crystal  space group  system  functional  remark  result
α-cristobalite SiO2(101) with 4.9 single silanols per nm²  -  C atom (in a molecule with no bond to the surface; bonded to 3 H and Si; one of 2 alike) of intact adsorbed SiMe2(OMe)2, coverage 0.61 per nm²  HSE06 ΔSCF on r²SCAN+rVV10 geometries  not checked against measurements  core-level C 1s binding-energy shift (relative to C bonded to 3 H and Si in gaseous SiMe2(OMe)2) 0.15 eV
the aqueous cleavage of the Si-F bond of Si(OH)3-F by acid hydrolysis with H3O⁺  -  2 further explicit waters, etchant at 1 mol/L, associative path  LC-ωPBE-D3(BJ)/SMD//B3LYP-D4  this method missed its lab check; probably too high, as the hydronium must stay beside the bond  largest free energy barrier at 25 °C measured from the reactants or any preceding minimum 87.7 kJ/mol; log10 of the pseudo-first-order Eyring rate constant per bond in s⁻¹ at 25 °C and 1 mol/L etchant -2.6
alpha-As2Te3  #12  Ti substitutional on As, on the 4i site with 6 Te neighbours at a mean 2.87 Å  r²SCAN+rVV10  -  Q_Bader(Ti), q = +1 1.51 e; Q_Bader(Ti), q = 0 1.42 e
cubic ZrN  #225  helium trapped by the nitrogen vacancy, He next to 3 Zr and 3 N  r²SCAN+rVV10 on rescaled r²SCAN geometries  not checked against measurements  vacancy trapping energy of interstitial helium neglecting zero-point energy (positive when trapping is favorable) 0.82 eV; He–vacancy binding energy (relative to interstitial He, positive for attraction, with r2SCAN ZPE correction) 0.85 eV
HCl-assisted H2O2 oxidation of the Si–H bond in Si(SiH3)(OH)2-H in water (Si cluster model)  -  3 further explicit waters, etchant at 1 mol/L, its parts already together, an alternative to the lowest path found, one-step oxidation  LC-ωPBE-D3(BJ)/SMD//B3LYP-D4  this method missed its lab check  largest free energy barrier at 25 °C measured from the reactants or any preceding minimum 143.0 kJ/mol
AlI adsorbed on the Al-terminated NiAl(100) surface  -  -  detailed balance with unit sticking on r²SCAN+rVV10//rev-vdW-DF2  the same calculation in rev-vdW-DF2 missed its lab check on binding energies  log10 of the desorption rate constant in s⁻¹ at 200 °C -16.8; log10 of the desorption rate constant in s⁻¹ at 300 °C -11.1; log10 of the desorption rate constant in s⁻¹ at 400 °C -7.1
gaseous SbO2  -  name: antimony dioxide  binary-encounter-Bethe (BEB) theory on G0W0 levels//ωB97X-D3(BJ)  not checked against measurements  kiz (Maxwellian, Te = 2 eV) 1.5e-16 m³/s; kiz (Maxwellian, Te = 3 eV) 1.4e-15 m³/s; kiz (Maxwellian, Te = 5 eV) 9.4e-15 m³/s; kiz (Maxwellian, Te = 10 eV) 5e-14 m³/s
β-Si3N4(0001) with 6.0 NH2 and 6.0 NH per nm²  -  band of the rock of NH2 bonded to Si (the higher in wavenumber of 2 such; 2 modes per cell) at the reacting site after the step Ru(chd)(CO)3 → Ru(chd)(CO)2* + CO (chd = 1,3-cyclohexadiene), 1.5 nm² cell  PBEsol  not checked against measurements; the product may have lower forms; less sure, as it couples to atoms that were held  IR intensity per cell from the dynamic dipole normal to the surface 2.7 km/mol
elementary step Ir(acac)(CO)2* → Ir(CH3C(O)CC(CH3)O)(CO)2* + H* on O-precovered Ir(211) (7.7 O/nm²)  -  1.82 nm² cell, acac: acetylacetonate  r²SCAN+rVV10//rev-vdW-DF2  the same calculation in rev-vdW-DF2 missed its lab check on clean surfaces' barriers  saddle-point energy with respect to the gaseous reactant -0.91 eV; ΔΔE_TS (covered − clean, each vs. gas phase) 3.08 eV
cubic MgZn3Se4  #215  Cu substitutional on Zn, an ordered alloy  HSE06  this method missed its lab check on levels  zero-phonon transition energy for electron capture by the q = 0 defect 1.76 eV; relaxation energy for electron capture in charge state 0 0.26 eV; average phonon energy ⟨ħω⟩ for electron trapping at a defect of charge 0 25 meV; lower limit of the Huang-Rhys parameter for electron capture at q = 0 10.2; classical activation energy for non-radiative electron capture by a centre of charge 0 2.19 eV; Eem (radiative e⁻ capture, initial charge 0) 1.51 eV
amorphous In-Ga-Zn oxide (In:Ga:Zn = 2:1:3)  -  O atom (bonded to 2 In, 1 Ga and 1 Zn; 3.03 Å from the defect) at interstitial H (charge -1; as H on metal; nearest metals Zn at 1.7 Å, Zn at 1.7 Å, Zn at 2.5 Å, Zn at 2.7 Å and In at 3.0 Å)  LAK on r²SCAN geometries  such values missed their lab check; a learned potential made the glass; usually not the lowest form at this charge; includes a lasting rearrangement of the glass  C_Q(¹⁷O) 1.88 MHz
manganese substituted for aluminum at the coincidence-site-lattice (CSL) interface of Al3Sc(111) and Ti(0001)  -  one solute atom per 0.87 nm², matched at 1:4 surface cells, rotated by 0°, Ti strained by -1.6% and -1.6%  PBEsol  the same calculation in r2SCAN missed its lab check; an idealized interface, with no sites tried inside the Ti; the conductor would break within itself first  Rice-Wang strengthening energy per solute atom (positive = strengthening, negative = embrittling), solute remaining on the Al3Sc surface 0.15 eV
reaction Al(acac)* → Al* + acac* on Al/Cu-terminated η2-CuAl(001) (axes b < c < a)  -  acac: acetylacetonate  harmonic transition-state theory on optB88-vdW//rev-vdW-DF2  the same calculation in rev-vdW-DF2 missed its lab check on barriers; DFT didn't follow the whole path  log10(k1/s⁻¹), forward step, T = 200 °C 1.0; log10(k1/s⁻¹), forward step, T = 300 °C 3.4; log10(k1/s⁻¹), forward step, T = 400 °C 5.1; base-10 logarithm of the per-site reverse rate constant in s⁻¹ at 300 °C and unit coverages 5.9
gas-phase dissociative ionization e⁻ + AlF3(PMe3) → AlF3 + PMe3⁺ + 2 e⁻  -  -  CCSD(T)//ωB97X-D3(BJ)  not checked against measurements  0 K thermochemical limit for the reaction 9.32 eV
clean Co(0001) surface  -  intact adsorbed PH3, coverage 1.19 per nm²  r²SCAN on r²SCAN+rVV10 geometries  at best metastable, as a reacted form is lower  work function with the adsorbate present 4.36 eV
surplus Rh atom in BPSG with three B and two P atoms per 14 Si atoms  -  mean over cells' lowest sites  r²SCAN+rVV10 on r²SCAN geometries  not checked against measurements; the glass is a bond-switching model; inside a band  (+3/+2) thermodynamic transition level above the valence band edge -0.90 eV